First-principles data

NbV3O4(PO4)4 [P4]
functional: Boltzmann equation in r2SCAN+U+rVV10
share of the lattice thermal conductivity that is tunnelling between modes at 300 K by the Boltzmann equation in r2SCAN+U: 6.03 %
mean width of the phonons, as a share of their frequency, in r2SCAN+U at 300 K: 1.2 %

B1 O3 Sb1 [#7]
functional: hybrid DFT (HSE06)
theoretical least direct gap: 4.76 eV
theoretical band gap with spin-orbit coupling: 4.72 eV
density: 3.53 g/cm³
energy above competing phases: 61 meV/atom

Fe1 O9 Re1 Sr3 V1 [#156]
functional: DFT (r2SCAN)
ratio of the second-greatest to the greatest of the three principal plasma energies: 0.12
share of sunlight that a flat surface absorbs: 65 %
transmittance of daylight through a film 200 nm thick: 30 %
plasmonic quality −ε1/ε2 at 555 nm: 0.00
reflectance at 555 nm: 7 %

C1 Sc3 Zn1 [#221]
functional: DFT (r2SCAN)
net moment: 0.18 μB per atom

N1 Ti2 Zn2 [#164]
functional: r2SCAN+D4
shear modulus: 94 GPa
Young's modulus: 231 GPa

Ho2 O6 S1 [#15]
functional: hybrid DFT (HSE06)
remark: 4f levels left out
theoretical band gap: 7.14 eV

Ca1 Na1 O6 Ta1 Ti1 [#7]
functional: DFT (r2SCAN)
volume: 11.4 Å³ per atom

Ag6 In6 La1 [#125]
functional: DFT (r2SCAN)
volume: 22.6 Å³ per atom

Li5 N4 Rh1 [#83]
functional: DFT (r2SCAN)
net moment: 0.00 μB per atom

KHf2Zr4As3Te6 [C2/m]
functional: DFT (r2SCAN)
energy of formation: -1.21 eV per atom

Pb2 Tl1 [#164], spin-orbit: if heavy
functional: Eliashberg theory (on r2SCAN's linear response, with PBEsol's spin-orbit correction)
superconducting temperature by isotropic Eliashberg theory: 7.4 K
superconducting temperature by anisotropic Eliashberg theory in r2SCAN, with any correction for spin-orbit coupling: 7.6 K
electron-phonon coupling λ: 2.15
logarithmic mean energy of the phonons that couple in r2SCAN, with any correction for spin-orbit coupling: 3.9 meV
Sommerfeld coefficient γ in r2SCAN, with any correction for spin-orbit coupling: 11.60 mJ/(mol K²)
London penetration depth without defects in r2SCAN, with any correction for spin-orbit coupling: 51 nm

S2 Tl1 Y1 [#166], carriers: both
functional: PBEsol, with HSE06's band energies
size of the Seebeck coefficient with 10¹⁸ holes per cm³, by that model: 340 μV/K
acoustic phonons' share of the holes' resistance, to the nearest 5%: 0.00 %
holes' density-of-states mass on HSE06's bands: 0.38 mₑ
ambipolar mobility: 27 cm²/(V s)

B1 Ta1 [#225], NM calculation
functional: DFT (r2SCAN)
energy of formation: -0.73 eV per atom

CoCuAl3 [P3m1], pair: Co Cu
functional: a learned potential, in random cells that it relaxed and DFT didn't
ordering energy by a learned potential, in cells that it relaxed and DFT didn't: 14 meV per atom

B2 W1 [#59]
functional: DFT (r2SCAN)
density: 11.95 g/cm³
energy above competing phases: 13 meV/atom
cohesive energy: 7.13 eV/atom
states at Fermi level: 0.14 per eV per atom
experimental value: B2 W1 (hexagonal): density = 12.75 g/cm³

ordered Mg2.5Zn0.5Sb2 [#6]
functional: AMSET without the carriers' screening of phonons (r2SCAN's bands fitted to HSE06's, with spin-orbit coupling)
mobility of electrons at 300 K by AMSET: 139 cm²/(V s)
peak power factor with electrons at 300 K by AMSET: 9.9 μW/(cm K²)
Seebeck coefficient with 10¹⁹ electrons per cm³ at 300 K by AMSET: -204 μV/K
peak figure of merit with electrons at 300 K for an assumed lattice: 0.22
mobility of electrons at 300 K by AMSET along the second-best axis: 156 cm²/(V s)
rate at which polar phonons scatter electrons in the pure crystal at 300 K: 50.7 per ps

L10 NiPd
functional: DFT-PBEsol
phonon-limited resistivity at 300 K along the best direction: 2.82 μΩ cm
mean spin polarisation of a current that phonons alone scatter: 71 %
size of the mean spin polarisation of a current that phonons alone scatter: 71 %
largest spin polarisation along any direction of a current that phonons alone scatter: 71 %

ordered Ga0.5Al0.5BO3 [#14]
functional: DFT (r2SCAN)
net moment: 0.00 μB per atom

Mg3Zr9C2N10 [P-3m1]
functional: DFT-PBEsol
bulk modulus: 240 GPa

Cd2 I6 Zn1 [#8]
functional: DFT (r2SCAN)
density: 5.21 g/cm³
energy above competing phases: 57 meV/atom
cohesive energy: 1.90 eV/atom

Al3 Co1(10-12) slab [#194], NM calculation
functional: DFT (r2SCAN)
surface energy: 1.63 J/m²

Cu1 Lu1 O2 [#166]
functional: r2SCAN+U
shear modulus: 39 GPa
Young's modulus: 108 GPa

C2 Y3 [#164]
functional: DFT (r2SCAN)
phonon-limited resistivity at 300 K along the best direction in r2SCAN, with any correction for spin-orbit coupling: 29.15 μΩ cm

C1 N3 Ta4(40-41) slab [#187]
functional: DFT (r2SCAN)
surface energy: 2.98 J/m²